DFT results

Ag2MnSnS4 [I-42m] by PBEsol -> net magnetic moment μ 0.62 Bohr magnetons per atom
Sr₂HfRuO₆ [I4/m] by PBEsol -> net magnetic moment μ 0.20 Bohr magnetons per atom
Fe2RuPb [Fm-3m] by LDA -> net magnetic moment μ 1.31 Bohr magnetons per atom
manganese(II) selenide [R3̄m], pressurized to 4 GPa by LAK -> net magnetic moment μ 0.00 Bohr magnetons per atom
KCo₂Se₂ [I4/mmm], pressurized to 1.5 GPa by RPBE (remark: doubtful: it relaxed to a cell whose proportions differ from the given one's by over 8%) -> net magnetic moment μ 0.95 Bohr magnetons per atom
SrV₂Si₂O₈ [P3̄] by r²SCAN -> net magnetic moment μ 0.31 Bohr magnetons per atom
Mn₂CoNi [P4/mmm] by LDA -> net magnetic moment μ 2.11 Bohr magnetons per atom
MoVS₂Se₂ [P3m1], +3% (0001) biaxial strain by LDA -> net magnetic moment μ 0.11 Bohr magnetons per atom